DFT results

Ti2AlC (No. 194), interstitial Ar diffusion, on the way Ar takes a site of Al and pushes that atom out by r²SCAN+rVV10 on rescaled r²SCAN geometries (remark: not checked against measurements; one hop wasn't confirmed by a DFT saddle, so a barrier may be higher; a lower path may have been missed) → energy barrier to diffusion parallel to the (001) plane uncorrected for zero-point vibrations 0.65 eV, energy barrier to diffusion parallel to the (001) plane with zero-point vibrational energy from r2SCAN 0.63 eV
tantalum disilicide (No. 180), interstitial Cl diffusion by PBEsol on rescaled r²SCAN geometries (remark: not checked against measurements) → energy barrier to diffusion parallel to the (001) plane uncorrected for zero-point vibrations 0.90 eV, energy barrier to diffusion parallel to the (001) plane with zero-point vibrational energy from r2SCAN 0.89 eV